Computed values

ordered W0.5Mo0.5O3 [#26], two-dimensional crystal, 1 ML; rev-vdW-DF2; calculated smallest direct gap 2.143 eV
rock-salt ScN [Fm-3m], (001) surface, 6.8 Å film; DFT (PBE); calculated smallest direct gap 0.188 eV; vs experimental value: bulk ScN (rock-salt, Fm-3m): smallest direct gap 2.1 eV
ordered Zn0.75Cd0.25Cl2 [#166], two-dimensional crystal, 1 ML; LDA (VWN); calculated smallest direct gap 4.125 eV
antifluorite Mg2Ge; DFT (PBEsol) (remark: doubtful: the gap is so narrow that the bands may be crossed or inverted); calculated smallest direct gap 1.049 eV; vs experimental value: smallest direct gap 1.64 eV
Ti2N2O [#36], (1 1 0) surface, d_slab = 20.8 Å; HSE06 hybrid DFT (remark: doubtful: the cells may differ in a second way, such as a distortion that only some of them made, so their differences needn't come from the stated change); calculated smallest direct gap 1.997 eV
HfZrO4 [P21/c], (001) surface, 10.7 Å film; HSE03; calculated smallest direct gap 4.850 eV
quartz-type GeO2, (0001) surface, d_slab = 7.6 Å; SCAN; calculated smallest direct gap 3.344 eV; vs experimental value: bulk GeO2 (hexagonal, quartz type, P3121): band gap 6.6 eV
ordered ZnS0.75Se0.25 [#156], (11-20) surface, d_slab = 5.7 Å; HSE06 hybrid DFT; calculated smallest direct gap 3.752 eV